1. tetragonal Ni2Sn5 (space group I4/mmm, #139): r2SCAN meta-GGA shear modulus 34 GPa, Young's modulus 89 GPa
2. Li12Ag12Cu10Se3I32 (space group P3), (0001) surface: r2SCAN+rVV10 surface energy 0.3 J/m²
3. CoIrIn6 (space group Cmmm): r2SCAN meta-GGA volume 22 Å³ per atom
4. monoclinic Cu2Cd2Zn5GeS10 (space group C2, #5): r2SCAN+rVV10 shear modulus 30 GPa, Young's modulus 79 GPa
5. CsSc16Te20 (space group C2/m): r2SCAN+rVV10 formation energy -1.4 eV per atom
6. rhombohedral Ga2Mo3O12 (space group R-3, #148): r2SCAN+U bulk modulus 24 GPa
7. monoclinic GaAl3O6 (space group Cm, #8): r2SCAN meta-GGA density 4.26 g/cm³, energy above competing phases 17 meV/atom, cohesive energy 6.05 eV/atom
8. tetragonal BaSc5Ru4 (space group P4/nmm, #129): DFT (PBEsol) shear modulus 23 GPa, Young's modulus 59 GPa
9. monoclinic Ti3NbGaGe7 (space group C2, #5), (10-2) face: r2SCAN meta-GGA work function 4.3 eV
10. orthorhombic Rh5Ge3 (space group Pbam, #55), (120) face: r2SCAN meta-GGA surface energy 1.6 J/m²
11. trigonal Ti7V2PbSnC8 (space group P3m1, #156), face: (0 1 7): r2SCAN meta-GGA mean surface energy of the equilibrium shape 0.57 J/m², share of the equilibrium shape on its main form of face 71 %, flatness of the equilibrium shape 5.54, elongation of the equilibrium shape 1, sphericity of the equilibrium shape 0.56, formation energy of a 5 nm particle -0.665 eV per atom
12. Ga4AsP3 (space group P-43m), (311) surface: r2SCAN+rVV10 surface energy 1.2 J/m²